Computed values

unsupported 6-cation-layer HfO2 (101) slab cleaved from the tetragonal P42/nmc phase, indexed on a 3.6 × 3.6 × 5.2 Å cell, with 2 H2O taken up on each face, doped with 2 Al for Hf and 1 O vacancy per 45 Å² cell, dopants in the second cation layer at the face with the lower vacuum level before doping / r²SCAN on r²SCAN+rVV10 geometries (remark: not checked against measurements; includes the doped film's leaving its phase) / E_sol(Al) w.r.t. α-Al₂O₃ and monoclinic HfO2: 0.489 eV per Al